A neutral La vacancy in La₂C₃ (No. 220) (cell size N_atoms = 40) was studied in DFT-PBE, where its mean outward relaxation of the nearest neighbours around the defect equals 0.209 angstrom and its largest atomic shift in the host crystal equals 0.365 angstrom.

Within DFT-PBE, a neutral Si vacancy (site 1 of 2) in TaSiC2 (P3m1) (32-atom cell) is found to have a mean outward relaxation of the nearest neighbours around the defect of 0.218 angstrom and a largest atomic shift in the host crystal of 0.265 angstrom.

A neutral O vacancy (site 1 of 2) in Hf3ZrO8 (I-42m) (24-atom cell) was studied in DFT-r2SCAN, where its mean outward relaxation of the nearest neighbours around the defect equals -0.049 angstrom and its largest atomic shift in the host crystal equals 0.114 angstrom.

Within DFT-PBE, a neutral Si vacancy (site 3 of 3) in Pd2Ni2GeSi3 (Pm) (32-atom cell) is found to have a mean outward relaxation of the nearest neighbours around the defect of 0.015 angstrom and a largest atomic shift in the host crystal of 0.213 angstrom.